MgHfZrPd (P4mm), (110)-oriented surface, 6.9 Å thick film by r²SCAN => average nearest-neighbour interatomic distance 2.804 angstrom, z_max − z_min of the slab's atomic positions 4.809 angstrom, minimum nearest-neighbour distance 2.690 angstrom
Y₅NiAu₄ (P4/mmm), (110)-oriented surface, 7.5 Å thick film by r²SCAN => average nearest-neighbour interatomic distance 2.949 angstrom, z_max − z_min of the slab's atomic positions 5.124 angstrom, minimum nearest-neighbour distance 2.666 angstrom
PoSe₃ (Im3̄m), (001)-oriented surface, 11.7 Å thick film by r²SCAN (remark: doubtful: the k-mesh, or the interpolation on it, may be too coarse) => average nearest-neighbour interatomic distance 2.825 angstrom, z_max − z_min of the slab's atomic positions 9.680 angstrom, minimum nearest-neighbour distance 2.583 angstrom
La₃FeC₃ (Cmcm), (010)-oriented surface, 10.6 Å thick film by GGA-PBEsol => average nearest-neighbour interatomic distance 2.119 angstrom, z_max − z_min of the slab's atomic positions 8.728 angstrom, minimum nearest-neighbour distance 1.771 angstrom
Mg₃Y₃Zn₂Al (P6̄2m), (101̄0)-oriented surface, 13.1 Å thick film by r²SCAN => average nearest-neighbour interatomic distance 2.895 angstrom, z_max − z_min of the slab's atomic positions 11.82 angstrom, minimum nearest-neighbour distance 2.799 angstrom
Au₆CuIn₂ (P4₂/mnm), (001)-oriented surface, 8.0 Å thick film by r²SCAN => average nearest-neighbour interatomic distance 2.714 angstrom, z_max − z_min of the slab's atomic positions 7.118 angstrom, minimum nearest-neighbour distance 2.576 angstrom
ordered Sc₀.₅In₀.₅N (P3m1), (112̄0)-oriented surface, 8.9 Å thick film by HSE => average nearest-neighbour interatomic distance 2.068 angstrom, z_max − z_min of the slab's atomic positions 7.210 angstrom, minimum nearest-neighbour distance 1.947 angstrom
InGaSSe (P3m1), two-dimensional structure, 1L by HSE06+D3 => average nearest-neighbour interatomic distance 2.496 angstrom, thickness d from the bottommost to the topmost atom 4.979 angstrom, lattice constant a 3.800 angstrom
CaMgGe (Pnma), (001)-oriented surface, 4.1 Å thick film by HSE => average nearest-neighbour interatomic distance 2.738 angstrom, z_max − z_min of the slab's atomic positions 2.808 angstrom, minimum nearest-neighbour distance 2.653 angstrom
EuHg (Pm3̄m), (110)-oriented surface, 8.1 Å thick film by GGA-PBEsol => average nearest-neighbour interatomic distance 3.234 angstrom, z_max − z_min of the slab's atomic positions 5.367 angstrom, minimum nearest-neighbour distance 3.180 angstrom
Sn₂Si₃C₂Ge₃ (I4̄m2), (100)-oriented surface, 5.6 Å thick film by GGA-PBEsol => average nearest-neighbour interatomic distance 2.210 angstrom, z_max − z_min of the slab's atomic positions 4.796 angstrom, minimum nearest-neighbour distance 1.843 angstrom
SrAuAs (I4₁md), (110)-oriented surface, 12.4 Å thick film by r²SCAN => average nearest-neighbour interatomic distance 2.753 angstrom, z_max − z_min of the slab's atomic positions 11.51 angstrom, minimum nearest-neighbour distance 2.452 angstrom
YMn₂Si (R3m), (112̄0)-oriented surface, 5.8 Å thick film by GGA-PBEsol (remark: doubtful) => average nearest-neighbour interatomic distance 2.404 angstrom, z_max − z_min of the slab's atomic positions 4.159 angstrom, minimum nearest-neighbour distance 2.180 angstrom
Fe₂HfSi₂ (Pbcm), (010)-oriented surface, 13.9 Å thick film by GGA-PBEsol (remark: doubtful) => average nearest-neighbour interatomic distance 2.353 angstrom, z_max − z_min of the slab's atomic positions 13.30 angstrom, minimum nearest-neighbour distance 2.208 angstrom
Ti₈Zn (I4/mmm), (001)-oriented surface, 3.9 Å thick film by r²SCAN => average nearest-neighbour interatomic distance 2.652 angstrom, z_max − z_min of the slab's atomic positions 1.869 angstrom, minimum nearest-neighbour distance 2.617 angstrom
Al₅Si (P6̄2m), (101̄0)-oriented surface, 8.4 Å thick film by r²SCAN => average nearest-neighbour interatomic distance 2.717 angstrom, z_max − z_min of the slab's atomic positions 6.932 angstrom, minimum nearest-neighbour distance 2.695 angstrom